Calculated properties

hydroxylated m-ZrO2(-111) with 4.5 × 10¹⁴ bridging OH/cm², reaction O-H* + Hf(NMe2)4 → O-Hf(NMe2)3* + HNMe2 (Hf(NMe2)4 = tetrakis(dimethylamido)hafnium) at a full inhibitor layer of acetylacetone (enol) (bound by Hacac + OH* → C5H7O2* + H2O; 3.0 per nm²), 10 Pa gas pressure, 1.33 nm² cell
functional: transition-state theory on optB88-vdW//r2SCAN+rVV10
remark: not checked against measurements; a higher saddle may lie on the way; an unconfirmed saddle; the separated products may be too high; with estimated vibrations
log10 of the net rate per site in s⁻¹, ignoring competing reactions (150 °C): -33.6
log10 of the net rate per site in s⁻¹, ignoring competing reactions (250 °C): -28.6
log10 of the net rate per site in s⁻¹, ignoring competing reactions (350 °C): -25.2

pair of neutral Al and P atoms in vacuum, most stable electronic state found
functional: scalar-relativistic r2SCAN
highest occupied orbital energy (0.9 Å apart): -6.78 eV
highest occupied orbital energy (1 Å apart): -6.74 eV
highest occupied orbital energy (1.1 Å apart): -6.77 eV
highest occupied orbital energy (1.2 Å apart): -6.87 eV
highest occupied orbital energy (1.3 Å apart): -7.02 eV
highest occupied orbital energy (1.4 Å apart): -6.72 eV

amorphous Al2O3 with 7.2 OH per nm², surface O atom (bonded to Mo of the adsorbate; 2.0 Å above the adsorbate-free surface's top heavy atom) beside reacted MoF6 (split into F5MoO (with O from the slab, with no bond to the surface) and F (on Al)), coverage 0.90 per nm²
functional: r2SCAN on r2SCAN+rVV10 geometries
remark: one small patch, and a learned potential made the glass; the surface is metastable, as it has a lower form; includes a rearrangement of the slab; other products may be lower; less sure, as electrons probably drifted into a level that the hole pulls down
Bader charge of O (with the core hole, counting its charge): -0.43 e

β-Si3N4(0001) (6.0 NH2/nm², 6.0 NH/nm²), intact adsorbed HfI4, θ = 0.67 nm⁻²
functional: r2SCAN on r2SCAN+rVV10 geometries
shift of the vacuum level by the adsorbate (relative to the adsorbate-free surface): 1.50 eV

HfCp2Me2 adsorbed on amorphous SiO2 with 4.1 OH per nm², molecular adsorption, coverage 0.69 nm⁻²
functional: r2SCAN+rVV10
remark: this method missed its lab check; one small patch, and a learned potential made the glass; the surface is metastable, as it has a lower form
adsorption energy (negative if bound): -1.18 eV

InGaZnO4 (amorphous, low density, 4.75 g/cm³), Zn atom (bonded to 3 O; 3.58 Å from the defect) at interstitial H (charge -1; as a hydroxyl; nearest metals Zn at 2.4 Å, In at 2.7 Å, In at 2.8 Å, Zn at 2.9 Å and In at 2.9 Å)
functional: DFT-r2SCAN
remark: such values missed their lab check; a learned potential made the glass; metals trap two of the electrons, and in HSE06 such forms are almost never as stable as charge +1; includes a lasting rearrangement of the glass
quadrupole coupling C_Q of ⁶⁷Zn: 53.6 MHz
field-gradient asymmetry η: 0.75

cyclo[CH(SiH)CHCHCHCH]* → cyclo[CH(Si)CHCHCHCH]* + H* on Co/Si-terminated CoSi2(110)
functional: harmonic transition-state theory on RPBE//rev-vdW-DF2
remark: the saddle has no imaginary mode on a rigid slab
log10 of the forward rate constant in s⁻¹ (200 °C): 13.0
log10 of the forward rate constant in s⁻¹ (300 °C): 13.1
log10 of the forward rate constant in s⁻¹ (400 °C): 13.1
log10 of the backward rate constant in s⁻¹ (300 °C, per site at unit coverages): 5.9

2H-MoSe2 in No. 194, H interstitial (H_i)
functional: r2SCAN+rVV10 with HSE06 band edges
remark: not checked against measurements
highest stable charge: 1 e

perovskite SrTiO3 with 1 La for Sr and 1 Ga for Ti in 8 formula units, one quasi-random cell, stress-free
functional: HSE06 on r2SCAN+rVV10 geometries
remark: not checked against measurements
energy relative to 0.875 perovskite SrTiO3 + 0.125 perovskite LaGaO3: 7.4 meV per formula unit

aqueous [Cu(CH3O3S)(H2O)3], roughly tetrahedral, singlet, ligand bound by 1 sulfuryl O; ligand, in any protonation state: methanesulfonate
functional: ωB97M-V/SMD//B3LYP-D4 with no outer waters
Wiberg bond order from Cu to the ligand's sulfuryl O: 0.07
lowest Wiberg bond order from Cu to water: 0.08
highest Wiberg bond order from Cu to water: 0.15

cyclo[CH2CH2CH2CH2CH2]* → cyclo[CH2CH2CH2CH2CH]* + H* on Hf/N-terminated HfN(100)
functional: rev-vdW-DF2
remark: the program warned about an electronic state
C-H distance in the transition state (breaking bond): 1.59 Å
magnitude of the transition state's imaginary frequency (rigid slab): 1067 cm-1
net Bader charge on the adsorbate in the transition state: -0.64 e
zero-point correction to the forward barrier: -0.15 eV

aqueous equilibrium [CoF5(H2O)]²⁻ ⇌ [CoF5(OH)]³⁻ + H⁺
functional: ωB97M-V/SMD//B3LYP-D4 with no outer waters and a literature proton hydration energy
remark: this method missed its lab check; the method's mean absolute error on like measurements is 4.1 log units; a species may have a lower form
pKa at 25 °C: 14.1
standard Gibbs energy of reaction at 25 °C: 80.4 kJ/mol

WSi2 in No. 139, Cl substituting for Si (ClSi)
functional: r2SCAN + defect scattering theory
remark: not checked against measurements; only the initial slope, as a whole at.% may add far less
residual resistivity in the dilute limit (averaged over directions): 204 μΩ cm per at.%
residual resistivity in the dilute limit (along a): 129 μΩ cm per at.%
residual resistivity in the dilute limit (along c): 355 μΩ cm per at.%

the reaction Al(CH3)2* → Al(CH3)* + CH3* on Ru(10-15)
functional: r2SCAN+rVV10//rev-vdW-DF2
remark: this method puts whole depositions too far uphill
reaction energy (each species adsorbed separately): -0.41 eV

B/Y co-doped rocksalt AlN with 12.5% B and 12.5% Y on the cation sites, 0 GPa, Al36B6Y6N48 quasirandom supercell, single configuration
functional: DFT-PBEsol
remark: not checked against measurements
lattice constant a: 4.212 Å

Rb5Cd2Tl11 in Amm2, r2SCAN structure, axes a < c < b
functional: DFT-PBEsol
ballistic conductance per area (across the (111) plane): 0.205 ×10¹⁵ S/m²